## orthorhombic CuHfPt2 in Pmmn
r²SCAN results
Drude plasma energy ħΩ_p: 5.23 eV
root-mean-square Fermi velocity: 6.66 ×10⁵ m/s
ρ·λ: 13.0 ×10⁻¹⁶ Ω m²
smallest principal plasma frequency: 3.85 eV
ωp,max: 6.28 eV
ρ × λ (best axis): 9.48 ×10⁻¹⁶ Ω m²

## orthorhombic NbNi2Pd in Pmmn
r²SCAN results
imaginary dielectric function ε2 (interband only) at 0.5 eV: 38
imaginary dielectric function ε2 (interband only) at 0.75 eV: 34
imaginary dielectric function ε2 (interband only) at 1 eV: 34
imaginary dielectric function ε2 (interband only) at 1.25 eV: 34
imaginary dielectric function ε2 (interband only) at 1.5 eV: 36
imaginary dielectric function ε2 (interband only) at 2 eV: 33

## cubic CuGaPdSc in F-43m
r²SCAN results
DOS at EF: 0.48 per eV per atom

## EuRuOsP2 in I-4m2
r²SCAN results
avg. Im ε_inter for λ from 800 to 2500 nm: 21

## rhombohedral ordered Ba2AsBr0.75Cl0.25 in R-3m
r2SCAN+rVV10 results
electron DOS effective mass: 1.0 m_e
effective density of states at the conduction band edge at 300 K: 2.6e+19 cm⁻³
splitting between the lowest and second-lowest conduction bands: 0.00 eV
mh*: 4.1 m_e
density of states effective mass of holes: 8.7 m_e
effective DOS Nv (T = 300 K): 6.4e+20 cm⁻³

## rhombohedral HfLi3Sc3Se8 in R-3m
HSE results
calculated minimum vertical gap between the valence and conduction bands: 1.77 eV
calculated band gap with SOC: 1.58 eV
calculated SOC-corrected minimum direct gap: 1.58 eV

## orthorhombic NiZn2 in Cmcm
r²SCAN results
compression modulus: 144 GPa

## tetragonal Cl2Cs2F2Mn in I4/mmm
r2SCAN+U+rVV10 results
mh (∥ ab): 27 m_e
hole effective mass along [001]: 28 m_e